Simulation summary

- bare ZrN(100), ordered monolayer of the carboxylic acid C7H6O2 (R-COOH → RCOO* + ½ H2, R = phenyl): BEEF-vdW on rev-vdW-DF2 geometries (remark: this kind of calculation missed its lab check) packing density with the lowest energy per molecule among 3.18, 3.82 and 4.77 3.82 molecules/nm²
- HfO2 (Pca21), Si on Hf's site next to Si on Hf's site, charge +1, spin 1/2, about C1 symmetry, nucleus: Hf with 7 O at 2.04 to 2.32 Å, 2.32 Å from the atom with the most spin: r²SCAN on HSE06 geometries (remark: a lower, rearranged state exists; the electron may be partly the host's own) integrated spin magnetization in the atom's Voronoi volume -0.006 electrons